Nb diffusion along the Σ17 (530)[001] symmetric tilt grain boundary in bcc Mo by DFT-PBEsol (remark: the same calculation in r2SCAN missed its lab check) -> E_m(Nb_Mo–V_Mo) along [001] 2.06 eV, E_m(Nb_Mo–V_Mo) along [3-50] 2.06 eV, niobium interstitial or interstitialcy migration barrier in the [001] direction 1.45 eV